Computed values

At the r²SCAN+rVV10, from the elastic constants level, orthorhombic SnCu$_{2}$SeS$_{2}$ (Imm2) shows a longitudinal sound speed of a polycrystal of 4.61 km/s, a shear sound speed of a polycrystal of 2.31 km/s and a Debye temperature from the elastic constants of 277 K.
According to r²SCAN, from the elastic constants, ZrGeSb (P4/nmm) has a longitudinal sound speed of a polycrystal of 5.31 km/s, a shear sound speed of a polycrystal of 3.25 km/s and a Debye temperature from the elastic constants of 385 K.
At the r²SCAN, from the elastic constants level, hexagonal Rh$_{3}$Sc$_{3}$SiP$_{2}$ (P$\bar{6}$2m) shows a longitudinal sound speed of a polycrystal of 6.59 km/s, a shear sound speed of a polycrystal of 3.53 km/s and a Debye temperature from the elastic constants of 473 K.
According to r²SCAN+rVV10, from the elastic constants, tetragonal NiCeB$_{4}$ (I4/mmm) has a longitudinal sound speed of a polycrystal of 7.95 km/s, a shear sound speed of a polycrystal of 4.92 km/s and a Debye temperature from the elastic constants of 743 K.